At the RPBE level, asymmetric coincidence boundary in fcc Cu (Σ27, 35.4°, (1 -4 1)∥(-11 -4 5)) with an O interstitial (site ranked 30 of 91 by stability with a machine-learned interatomic potential (1 = most stable), 1.23 solute atoms/nm²) (remark: not checked against measurements) shows a solute energy relative to that at its most favourable site in bulk Cu (negative values indicate a segregation tendency) of -0.72 eV.